- MgZrSb [I4/mmm, No. 139]: PET-OMat-S (machine-learned potential) elastic constant C44 31.74 GPa, ν_VRH 0.297, polycrystalline longitudinal elastic wave velocity v_l 4.506 km s⁻¹, v_t (polycrystal) 2.423 km s⁻¹, elastic-constant Debye temperature T_D 280.9 K
- CoNiCu [P4/nmm, No. 129]: PET-OMat-S (machine-learned potential) elastic constant C44 110.7 GPa, ν_VRH 0.303, polycrystalline longitudinal elastic wave velocity v_l 5.536 km s⁻¹, v_t (polycrystal) 2.941 km s⁻¹, elastic-constant Debye temperature T_D 438.6 K